DFT results

| Formula | Symmetry | System | Method | Remark | Result | experiment |
|---|---|---|---|---|---|---|
| AlBAsSb | Pmm2, no. 25 | - | BEEF-vdW | - | average volume per atom 21.4 Å³ per atom | - |
| Cs3Au2I (cesium gold iodide) | Immm, no. 71 | ε_[001] = -3%, uniaxial | r2SCAN meta-GGA | - | wavenumber of the lowest-lying optical phonon at the Brillouin zone centre (negative if imaginary) 24.54 1/cm | - |
| Ti3Se (titanium selenide) | R-3c, no. 167 | - | HSE06 hybrid DFT | - | ΔEf -0.25 eV atom⁻¹ | - |
| chalcopyrite AgGaS2 | I-42d | +1.5% uniaxial strain along [001] | r2SCAN meta-GGA | - | static dielectric constant κ 9.1 | unstrained AgGaS2 (chalcopyrite, I-42d): static permittivity 8.37 |
| Zr3S2Se4 | P3m1 | - | rVV10 | - | single-crystal elastic constant C13 11.71 GPa; single-crystal elastic constant C33 43.57 GPa; single-crystal elastic constant C44 10.58 GPa; isotropic Poisson ratio (VRH) 0.242 | - |
| SrMgRh2Ge2 (strontium magnesium rhodium germanide) | P-3m1, no. 164 | cell parameters taken from CaMgRh2Ge2 | DFT (PBEsol) | - | resistivity ρ at 300 K 17.2 μΩ-cm | - |
| CaAl2Se4 (calcium aluminum selenide) | I-4, no. 82 | - | DFT (PBEsol) | - | wavenumber of the lowest-lying optical phonon at the Brillouin zone centre (negative if imaginary) 77.31 1/cm; orientationally averaged electronic relative permittivity εr,∞ 6.057; isotropically averaged refractive index n(λ → ∞) 2.461; extraordinary minus ordinary refractive index -0.112 | - |
| intermetallic Nb5Cr | P4/mmm, no. 123 | - | PET-OMat-S (machine-learned potential) | without LO-TO splitting | highest optical phonon frequency at Γ 250 1/cm | - |